Compound; Symmetry; Method; Magnetic moment [μB per atom]
CsCe2CuTe4; Cmcm; r2SCAN+rVV10; 0.00
tetragonal PtIrCo14; No. 123; r2SCAN; 1.75
Ag2CrBr6; P-1; r2SCAN+U+rVV10; 0.22
hexagonal MnZr3Sc3Sb2; No. 189; r2SCAN; 0.00
ScNpO3; Pnma; r2SCAN+U; 0.00
monoclinic PtCuLa2O6; No. 12; r2SCAN+U; 0.00
Sr2FeCrO6; P1; r2SCAN+U; 0.00
monoclinic Mn2I5Br; No. 6; r2SCAN+U+rVV10; 0.00
cubic Co21U2B6; No. 225; r2SCAN; 0.81
orthorhombic AlMn2YC; No. 63; r2SCAN; 0.00
monoclinic TiAg3F9; No. 9; r2SCAN; 0.00
tetragonal Al2AgSe4; No. 82; r2SCAN+rVV10; 0.12
monoclinic cobalt distannide (CoSn2); No. 12; r2SCAN; 0.30
orthorhombic Cr3V; No. 71; r2SCAN; 0.00
K2CuF4; Cmce; r2SCAN+U; 0.14
CrMoSe4; P-6m2; r2SCAN+rVV10; 0.00
orthorhombic ZrULiS4; No. 74; r2SCAN; 0.42
hexagonal Ta9Mn2S6; No. 189; r2SCAN; 0.00
orthorhombic SnCu5Y12; No. 71; r2SCAN; 0.04
orthorhombic Al3Rh4Cr; No. 47; r2SCAN; 0.00
AgNi2S4; Fd-3m; r2SCAN; 0.14
hexagonal Cr6ZrP4; No. 187; r2SCAN; 0.07
cubic AmNaCs2I6; No. 225; r2SCAN+rVV10; 0.60
rhombohedral SnTi4C2; No. 166; r2SCAN; 0.04